Crystal, Case, Functional, Remark, Result
α-cristobalite SiO2(101) at a surface fluorine density of 4.9 nm⁻², "ligand transfer F* + Al(CH3)3 → CH3* + AlF(CH3)2, which hands CH3 to a top Si atom (originally bonded to 3 O and 1 F), surface unit cell of 1.63 nm²", transition-state theory on HSE06-D3(BJ)//r²SCAN+rVV10, r2SCAN+rVV10 missed its lab check on barriers; a higher saddle may lie on the way, "log10 of the rate of crossing the barrier in s⁻¹ (from the gas at 1 Torr, per free site, 150 °C) -2.9; log10 of the rate of crossing the barrier in s⁻¹ (from the gas at 1 Torr, per free site, 250 °C) -2.4; log10 of the rate of crossing the barrier in s⁻¹ (from the gas at 1 Torr, per free site, 350 °C) -2.1; log10 of the rate constant of crossing the barrier in s⁻¹ (from the adsorbed state, 150 °C) 3.7; log10 of the rate constant of crossing the barrier in s⁻¹ (from the adsorbed state, 250 °C) 5.1; log10 of the rate constant of crossing the barrier in s⁻¹ (from the adsorbed state, 350 °C) 6.1"
H-Si(110) surface with each top Si atom singly terminated, "etch step (*Si)(*SiH)2SiF + HCl(g) → (*SiH)2SiClF + *SiH (HCl breaking the Si-Si back bond), 1.25 nm² supercell", transition-state theory on r²SCAN+rVV10, this method missed its lab check on barriers, "log10 of the rate of crossing the barrier in s⁻¹ (from the gas at 1 Torr, per free site, 25 °C) -27.5; log10 of the rate of crossing the barrier in s⁻¹ (from the gas at 1 Torr, per free site, 250 °C) -14.5; log10 of the rate of crossing the barrier in s⁻¹ (from the gas at 1 Torr, per free site, 600 °C) -7.4; log10 of the rate constant of crossing the barrier in s⁻¹ (from the adsorbed state, 25 °C) -21.8; log10 of the rate constant of crossing the barrier in s⁻¹ (from the adsorbed state, 250 °C) -7.4"